Q: What does PET-MAD-S 1.6 (machine-learned potential) give for Cs2AgBiI4Br2 (I4/mmm)?
A: The mean atomic volume is 41.7 Å³ per atom.